Computed values

The point defect Au$_{Mo}$ in A15 Mo$_3$Ge [Pm$\bar{3}$n, no. 223] (on 1 of 24 sublattice sites) was studied in PET-OMat-S (machine-learned potential), where its substitutional energy equals 2.41 eV. Se substituting for O in BaLaO [P4/nmm] (1 in 8) was studied in r²SCAN (remark: doubtful: a reported test of magnetic order or of stability may not show what is said of it), where its substitutional energy equals 1.96 eV. The point defect Au$_{Cu}$ in CuPt$_3$Ca$_3$ [Cmcm, no. 63] (on 1 of 6 sublattice sites) was studied in GGA-PBEsol, where its substitutional energy equals -0.41 eV. Ge substituting for O in Fe2O3 [R-3c] (1 in 24) was studied in GGA-PBEsol (remark: doubtful), where its substitutional energy equals 6.03 eV. Hg substituting for In (site 1 of 2) in Pd12CuIn3 [P4/mmm] (1 in 6) was studied in PET-MAD-S 1.6 (machine-learned potential), where its substitutional energy equals 1.24 eV. Within MS-B86bl, the point defect Cl$_{N}$ in ZrHf$_3$CN$_3$ [Pm$\bar{3}$m, no. 221] (on 1 of 12 sublattice sites) is found to have a substitutional energy of 4.49 eV. The point defect Rh$_{Pt}$ in cooperite (PtS) (on 1 of 16 sublattice sites) was studied in rev-vdW-DF2 (remark: doubtful: it includes the strain energy of another functional's geometry), where its substitutional energy equals 0.52 eV. Within GGA-PBEsol, the point defect Pt$_{Ni}$ in NiPd$_2$Co [P$\bar{6}$m2, no. 187] (on 1 of 9 sublattice sites) is found to have a substitutional energy of -0.32 eV. Within rVV10, P substituting for S (site 2 of 2) in In5GaSe4S2 [P3m1] (1 in 6) (remark: doubtful) is found to have a substitutional energy of 1.78 eV. In substituting for Hg in Ag2HgSnTe4 [I-42m] (1 in 4) was studied in GGA-PBEsol (remark: doubtful), where its substitutional energy equals -0.31 eV. Within r²SCAN, the point defect Au$_{Ag}$ in In$_2$AgSc$_3$ [P$\bar{3}$m1, no. 164] (on 1 of 6 sublattice sites) is found to have a substitutional energy of -0.98 eV. The point defect C$_{B}$ in MoB$_3$ [R$\bar{3}$m, no. 166] (on 1 of 24 sublattice sites) was studied in GGA-PBEsol, where its substitutional energy equals 1.11 eV.